DFT results

* ZrSn₂O₆ (P2₁/c): r2SCAN+rVV10 E_form -2.54 eV per atom
* Mg4NiMn3O8 (C222): r2SCAN+U mean atomic volume 9.9 A^3/atom
* TiSi₂O₅ (P1̄): r2SCAN+U net magnetization 0.00 μ_B/atom
* VMo₂O₅ (Cc): r2SCAN+U shear modulus μ 71 GPa, Young's modulus (Y) 190 GPa
* GeF₄ (321) (I4̄3m): r2SCAN meta-GGA specific surface energy 0.07 J/m^2
* MnAs (P63/mmc), double counting: fixed, kelvin: 600: r2SCAN+DMFT at 600 K with a fixed double counting minimum of the magnetic-ion character at the VBM and at the CBM (DMFT, 0 if gapless or if the gap is set by a wide band) 0.00 %
* Mg₂ZnO₃ (Cmc2₁): r2SCAN meta-GGA net magnetization 0.00 μ_B/atom
* Li₂VMo₃N₆ (P6₃22): r2SCAN meta-GGA largest atom-resolved magnetic moment 0.91 μ_B, μ_0M 0.11 T, abs(P(E_F)) 86 %, energy by which FM order is favored over the best competing order 8 meV per magnetic atom
* NbIn5Al (P-1): r2SCAN meta-GGA mean atomic volume 23.9 A^3/atom
* NiBTe3 (R-3): r2SCAN meta-GGA mass per unit volume 6.33 g/cm³, energy above the lowest-energy combination of other phases 66 meV per atom, E_coh 3.60 eV per atom, total density of states (TDOS) at E_F 0.13 per eV per atom
* InMoO (P3̄): r2SCAN meta-GGA E_form -1.01 eV per atom
* CuNb2F12 (P-1): r2SCAN+U E_form -3.08 eV per atom
* Tb₉Er₉CrFe₂Te₆ (P6̄2m): r2SCAN meta-GGA (remark: 4f moments left out) largest atom-resolved magnetic moment 3.45 μ_B, μ_0M 0.06 T, abs(P(E_F)) 22 %, energy by which FM order is favored over the best competing order 50 meV per magnetic atom
* K₂I₃Cl (R3̄m): r2SCAN meta-GGA mean atomic volume 45.0 A^3/atom
* ThMnSiN (102) (P4/nmm): r2SCAN meta-GGA specific surface energy 1.13 J/m^2
* ZnGa₂SiS₆ (Cc): r2SCAN+rVV10 E_form -0.74 eV per atom
* MnCoPtSi (F4̄3m): r2SCAN meta-GGA E_form -0.51 eV per atom
* Cu2MoO6 (P42/mnm): r2SCAN meta-GGA mean atomic volume 10.2 A^3/atom
* SrHgSn (F-43m): r2SCAN+rVV10 E_form -0.59 eV per atom
* YBiO4 (P21/c): r2SCAN meta-GGA mass per unit volume 7.00 g/cm³, energy above the lowest-energy combination of other phases 45 meV per atom, E_coh 5.12 eV per atom
* Ag₃BiFe₄O₁₂ (Im3̄): r2SCAN meta-GGA mean atomic volume 10.8 A^3/atom
* Y₃Ni₆N (Pmn2₁): r2SCAN meta-GGA mean atomic volume 15.3 A^3/atom
* Ta2S5 (C2/c): r2SCAN+rVV10 net magnetization 0.00 μ_B/atom
* KBC2O6 (C2), (001) surface: r2SCAN meta-GGA (remark: may be polar) specific surface energy 1.58 J/m^2